DFT results

| compound | space group | method | volume [Å³/atom] |
|---|---|---|---|
| Ba6Nb5S17 | P1 | r2SCAN+rVV10 | 24.6 |
| HfW3Fe8 | P3m1 | r²SCAN | 13.3 |
| ZrPdAl2 | Pnma | r²SCAN | 16.9 |
| CaAgCl3 | C2/m | r2SCAN+rVV10 | 25.8 |
| CoAt2 | I-42d | r2SCAN+rVV10 | 37.8 |
| CsAgMn2I8 | R-3 | r2SCAN+U+rVV10 | 38.5 |
| ZrCoZn3 | P21/m | r²SCAN | 15.2 |
| Ba2PtAs2 | C2/m | r2SCAN+rVV10 | 28.5 |
| Y4Rh7Sb6 | Im-3m | r²SCAN | 19.7 |
| FeSnCl4 | P21/c | r2SCAN+U+rVV10 | 25.1 |
| Nb7Mo5 | Cmmm | r²SCAN | 16.9 |
| VP4O12 | C2/c | r2SCAN+U | 12.8 |
| Y5Tl3 | P63/mcm | r²SCAN | 29.3 |
| PrP2 | P21/c | r²SCAN | 22.2 |
| RuCu3Al4 | P4/mmm | r²SCAN | 13.0 |
| Ba6Pd3O | Cmc21 | r²SCAN | 37.1 |